Computed values

compound, space group, case, theory, result
BaCdO2, "Pnma, orthorhombic", -, r2SCAN, ΔH_f -2.08 eV/atom
MgIn2SnAs4, "I-42m, tetragonal", "point defect Zn_Mg, 1 in 4", PBEsol, energy of substitution 0.59 eV
Sc4Ni2ZnGa, R-3m, "(10-10) surface, 3.9 Å film", r2SCAN, E_surf 1.49 J m⁻²
KNaCd2Sb2(11-20) surface, "P-3m1, trigonal", 9.6 Å film, r2SCAN, electron affinity 2.93 eV